Calculated properties

| compound | symmetry | case | method | remark | result | expt. |
|---|---|---|---|---|---|---|
| PrZn3MnN4 | No. 11 | - | r2SCAN meta-GGA | 4f moments left out | net magnetization 0.0 μB/atom | - |
| Hf6Nb2Mn11 | No. 187 | - | r2SCAN meta-GGA | - | heat of formation -0.1 eV atom⁻¹ | - |
| ZrAs2O5 | No. 2 | - | r²SCAN+rVV10 | - | theoretical density 5.05 g/cm3; signed distance to the hull of all other phases (positive above) -5 meV atom⁻¹; cohesion energy 5.54 eV atom⁻¹ | - |
| HfVO3 | No. 194 | - | r²SCAN+U | - | highest magnetic moment on any atom 2.22 μ_B; Js 0.51 T; modulus of the electron spin polarization P(EF) 78 %; magnetic energy difference ΔE = E_other − EFM (lowest-energy other order) 14 meV per magnetic atom | - |
| NiCl2 | No. 227 | - | r²SCAN+U+rVV10 | - | theoretical density 3.63 g/cm3 | NiCl2 (hexagonal, R-3m): density = 3.55 g/cm³ (298 K) |
| CaBeSi | P4/nmm | - | r2SCAN meta-GGA | - | net magnetization 0.0 μB/atom | - |
| ScIn3S6 | No. 141 | treated as non-magnetic | r²SCAN+rVV10 | - | theoretical density 4.13 g/cm3; cohesion energy 4.17 eV atom⁻¹ | - |
| P3O7 | No. 62 | - | r²SCAN+rVV10 | - | bulk modulus K 45 GPa | - |
| Nb3SbS6 | No. 38 | - | r²SCAN+rVV10 | - | calculated bandgap 0.0 eV | - |
| V3W5Cu2 | No. 11 | - | r2SCAN meta-GGA | the magnetic order is undecided | net magnetization 0.0 μB/atom | - |
| Ru3O8 | Cmmm | - | r2SCAN meta-GGA | - | highest magnetic moment on any atom 0.53 μ_B; Js 0.00 T; modulus of the electron spin polarization P(EF) 0.00 %; magnetic energy difference ΔE = E_other − EFM (lowest-energy other order) -9 meV per magnetic atom | - |
| CrVO4 | Pmn21 | - | r²SCAN+U | - | highest magnetic moment on any atom 2.35 μ_B; Js 0.59 T | CrVO4 (CrVO4 type, Cmcm): ordered moment = 2.1 μB (for Cr, neutron diffraction) |
| MgPt3O6 | Cmmm | - | derived from VASP (r²SCAN) and from the RPA on formation and cohesion (on r²SCAN's orbitals) | - | absolute difference between the RPA and DFT formation energies 0.08 eV atom⁻¹ | - |
| (01-11)-oriented ZrMn2Ru3 surface | No. 164 | - | r2SCAN meta-GGA | - | work function φ 4.0 eV | - |
| W3MnRh4 | Pmm2 | - | r2SCAN meta-GGA | - | theoretical density 14.61 g/cm3; signed distance to the hull of all other phases (positive above) 82 meV atom⁻¹; cohesion energy 6.28 eV atom⁻¹; D(EF) 0.49 per eV per atom | - |
| Y2VMnC3 | C2/m | - | r2SCAN meta-GGA | - | heat of formation -0.4 eV atom⁻¹ | - |
| (9 1 0)-oriented Na4Li5Cu5SiTe9 surface | No. 20 | - | r2SCAN meta-GGA | - | specific surface energy 0.3 J/m² | - |
| CoAs | No. 194 | - | r²SCAN+rVV10 | - | heat of formation -0.2 eV atom⁻¹ | CoAs (Pnma): formation enthalpy = -40.6 kJ/mol (298.15 K) |
| AlV6N7 | No. 166 | - | r2SCAN meta-GGA | - | theoretical density 6.04 g/cm3; signed distance to the hull of all other phases (positive above) 71 meV atom⁻¹; cohesion energy 5.98 eV atom⁻¹; D(EF) 0.14 per eV per atom | - |
| W3Pb | No. 59 | - | r2SCAN meta-GGA | - | heat of formation 0.1 eV atom⁻¹ | - |
| CaNiIn2O5 | No. 55 | - | r²SCAN+U | - | volume 12 Å^3/atom | - |
| CrNb5O6 | P4/mmm | - | r2SCAN meta-GGA | - | volume 12 Å^3/atom | - |
| Cu5AlO4 | P-1 | - | r2SCAN meta-GGA | - | highest magnetic moment on any atom 0.57 μ_B; Js 0.00 T; modulus of the electron spin polarization P(EF) 0.00 %; magnetic energy difference ΔE = E_other − EFM (lowest-energy other order) -36 meV per magnetic atom | - |
| CaLaHfB3N6 | P-1 | - | HSE06 hybrid DFT | - | calculated minimum direct energy gap 3.70 eV | - |